Computed values

niobium nickel germanide (Nb9Ni4Ge) in #140 | r2SCAN | Nb 4d partial density of states at the Fermi level per eV per Nb atom: 0.95 | Ni 3d partial density of states at the Fermi level per eV per Ni atom: 0.79 | Ge 4s partial density of states at the Fermi level per eV per Ge atom: 0.023 | Ge 4p partial density of states at the Fermi level per eV per Ge atom: 0.077
Yb(SeO3)F (ytterbium selenite fluoride) in #2 | r2SCAN | energy above the convex hull: 0.0 meV per atom | cohesive energy: 4.69 eV atom⁻¹ | theoretical density: 5.67 g/cc | SOC-corrected formation energy: -2.387 eV atom⁻¹
UBr2Cl2 in #12 | r2SCAN+rVV10 | average QTAIM charge of U: 2.31 e | average QTAIM charge of Br: -0.52 e | average QTAIM charge of Cl: -0.63 e
NiMn(SeO4)2 in #164 | r2SCAN+U | bulk modulus B: 95 GPa
K3Pu(BO3)2 in #12 | r2SCAN+U | net magnetization: 0.42 μB per atom
CsPb2IF4 in #123 | r2SCAN | in-plane electron effective mass m*ab: 0.30 m_e | effective mass of electrons along the crystallographic c axis: 0.69 m_e
intermetallic Mg2PdPt5 in #55 | r2SCAN | Drude plasma frequency: 5.04 eV | r.m.s. Fermi speed: 3.71 ×10⁵ m/s | ρλ: 8.15 ×10⁻¹⁶ Ω m² | lowest Drude plasma frequency: 4.73 eV | maximum Drude plasma frequency: 5.21 eV | resistivity scaling figure of merit ρλ for the best axis: 7.73 ×10⁻¹⁶ Ω m²
intermetallic SrCaPdAg in #38 | r2SCAN | formation energy from the elements: -0.47 eV atom⁻¹
intermetallic Hf4MnFe3 in #123 | r2SCAN | formation energy from the elements: -0.10 eV atom⁻¹
Cs2RuBr2Cl4 in #139 | r2SCAN+rVV10 | atomic volume: 30.2 Å³/atom
Ba2GaBiSb in Pmmn | r2SCAN+rVV10 | bulk modulus B: 30 GPa
Mg2Pd3Cu in P-3m1 | r2SCAN | CIE 1976 lightness: 81 | a* coordinate in CIELAB color space: 4 | CIE 1976 b* coordinate: 3 | chroma C*: 5
intermetallic La4IrPt3 in #25 | r2SCAN | La–Ir nearest-neighbor distance: 2.90 Å | shortest Pt–Pt bond length: 3.00 Å | La–Pt nearest-neighbor distance: 3.04 Å
rubidium cerium cobalt oxide (RbCeCoO4) in #11 | r2SCAN+U shifted to the HSE06 gap | n(589 nm) nearly ⊥ ab: 1.98 | real part of the refractive index for E ∥ b at 589 nm: 2.06 | refractive index at 589 nm for light polarized at 6° to a: 2.29
FrRh(SO4)2 in #2 | r2SCAN | electron density-of-states effective mass: 8.4 m_e | effective density of states in the conduction band at room temperature: 6.1e+20 cm⁻³ | splitting between the lowest and second-lowest conduction bands: 0.15 eV | hole effective mass mp*: 3.5 m_e | density-of-states mass md* for holes: 4.8 m_e | effective density of states for holes at room temperature: 2.6e+20 cm⁻³
intermetallic Ti5FeCo4 in #123 | r2SCAN | average QTAIM charge of Ti: 1.31 e | average QTAIM charge of Fe: -1.29 e | average QTAIM charge of Co: -1.31 e